Hf1 O4 W1 [Pc, no. 7] was studied in MACE-MPA-0 (machine-learned potential), where its VRH shear modulus G equals 64.54 GPa, its modulus of elasticity (Hill average) equals 173.6 GPa, its VRH Poisson's ratio equals 0.345, its longitudinal sound speed in the polycrystalline material equals 5.207 km/s, its transverse sound velocity vt of the polycrystalline aggregate equals 2.534 km/s and its Debye temperature ΘD from the average sound velocity equals 372.9 K.